At the a collision-limit estimate on PBE0-D3(BJ) level, the gas-phase reaction NiI2 → NiI + I (remark: not checked against measurements; spin-orbit coupling is treated only roughly) shows a common logarithm of an upper bound on the high-pressure-limit rate constant in s⁻¹ at 200 °C of -10.3, a common logarithm of an upper bound on the high-pressure-limit rate constant in s⁻¹ at 300 °C of -5.6 and a common logarithm of an upper bound on the high-pressure-limit rate constant in s⁻¹ at 400 °C of -2.3.
According to r²SCAN+rVV10, the polar Pca2₁ phase of Hf0.5Zr0.5O2 with 12.5 cat.% La and F on 6.25% of anion sites (stress-free, one quasi-random Hf14Zr14La4O60F4 cell) (remark: not checked against measurements) has a unit-cell dimension a of 5.327 Å, a unit-cell parameter b of 5.122 Å and a cell parameter c of 5.170 Å.